Calculated properties

Task: estimate the DFT-r2SCAN result for an O vacancy (charge +2) in amorphous InGaZnO4 (remark: not checked against measurements; a learned potential made the glass; without the cell's charged background, about 0.2 eV higher per unit of positive charge; with the core hole its sign may differ; some sites include a lasting rearrangement of the glass).
Answer: average over 64 defect sites of the mean initial-state O 1s core-level binding-energy shift of O atoms within 4 Å of the defect, relative to the same atoms without the defect 0.19 eV, initial-state O 1s ⟨EB(with defect) − EB(without defect)⟩ over the same O atoms within 4 Å of the defect (minimum of 64 sites) -0.18 eV and initial-state O 1s binding energy shift (averaged over O atoms within 4 Å of the defect, relative to the same atoms in the defect-free structure, maximum of 64 sites) 0.44 eV